First-principles data

r2SCAN ΔSCF on r2SCAN+rVV10 geometries gives a surface Ga atom (bonded to 4 O, and to Cl of the adsorbate; 2.0 Å below the adsorbate-free surface's top heavy atom) beside reacted SiCl4 (split into Cl3Si (on O) and Cl (on Ga)) on a-InGaZnO4 with OH coverage of 6.9 nm⁻² (adsorption density 0.86 nm⁻²) (remark: its lab check passed, but had no case like this; one small patch, and a learned potential made the glass; the surface is metastable, as it has a lower form; its calibration, in a metal, may not carry over; other products may be lower) a Ga 2p3/2 core-level binding energy (CLBE, from the surface's pre-adsorption vacuum level, aligned to one measured peak) of 1121.97 eV.